Simulation summary

DFT (PBEsol) predicts that a neutral vacancy on the O sublattice (site 1 of 2) in Na5ReO6 [C2/m, no. 12] (36-atom cell, from the pure elements) (remark: doubtful) has an E_form of 4.63 eV.
rSCAN gives neutral interstitial H in hexagonal titanium diboride (24-atom cell, Ti-rich) (remark: doubtful: it includes the strain energy of another functional's geometry) an E_form of 1.55 eV.
PET-OMat-S (machine-learned potential) gives a neutral vacancy on the Te sublattice in 1T-nickel ditelluride [P-3m1, no. 164] (27-atom cell, Te-rich) (remark: doubtful: it includes the strain energy of another functional's geometry) an E_form of 0.89 eV.
PBE+D4 predicts that a neutral vacancy on the O sublattice (site 1 of 2) in GaAl3O6 [R3, no. 146] (40-atom cell, from the pure elements) (remark: doubtful: it includes the strain energy of another functional's geometry) has an E_form of 5.58 eV.
DFT (r2SCAN) gives a neutral W antisite on the Al site (next to 8 Al, 1 Ti and 3 W) in TiWAl6 [C2/m, no. 12] (24-atom cell, from the pure elements) an E_form of 2.34 eV.
MS2 predicts that a neutral K vacancy in KAgGeF6 [F-43m] (36-atom cell, from the pure elements) (remark: doubtful: it includes the strain energy of another functional's geometry) has an E_form of 5.20 eV.
MACE-MPA-0 (machine-learned potential) predicts that a neutral vacancy on the Zr sublattice in Zr2GeSiO8 [P-4m2, no. 115] (24-atom cell, from the pure elements) has an E_form of 16.60 eV.
DFT (r2SCAN) gives a neutral vanadium antisite on the Hf site (site 2 of 2) in Hf2TiVO8 [Pm, no. 6] (24-atom cell, from the pure elements) (remark: doubtful: it includes the strain energy of another functional's geometry) an E_form of 3.89 eV.
DFT (PBE) predicts that a neutral vacancy on the Zr sublattice (8-fold site) in Zr4Al3 [Cmmm, no. 65] (28-atom cell, Al-rich) has an E_form of 1.49 eV.
DFT (PBEsol) predicts that a neutral vacancy on the Ba sublattice in cubic double perovskite barium magnesium tungstate (30-atom cell, from the pure elements) has an E_form of 9.19 eV.
r2SCAN+rVV10 predicts that a neutral Ni vacancy in NiAl2 [P-3m1] (27-atom cell, Ni-rich) (remark: doubtful: it includes the strain energy of another functional's geometry) has an E_form of 1.75 eV.
DFT (PBEsol) predicts that a neutral vacancy on the Sb sublattice in a sheet of boron antimonide (32-atom cell, B-rich) (remark: doubtful) has an E_form of 2.71 eV.
DFT (PBE) gives neutral interstitial Pb in SrCa6Pb [P4/mmm, no. 123] (32-atom cell, from the pure elements) (remark: doubtful: it includes the strain energy of another functional's geometry) an E_form of -0.36 eV.
DFT (PBE) gives a neutral Si vacancy in SnSiO4 [P-421m] (24-atom cell, from the pure elements) (remark: doubtful: it includes the strain energy of another functional's geometry) an E_form of 12.77 eV.
DFT (LDA) predicts that neutral interstitial H in AlVC2 [P63mc, no. 186] (32-atom cell, from the pure elements) (remark: doubtful: it includes the strain energy of another functional's geometry) has an E_form of -0.12 eV.
MACE-MPA-0 (machine-learned potential) gives a neutral vacancy on the Te sublattice (next to 6 Sb) in GeSb2Se2Te2 [R3m, no. 160] (28-atom cell, from the pure elements) (remark: doubtful: it includes the strain energy of another functional's geometry) an E_form of 1.26 eV.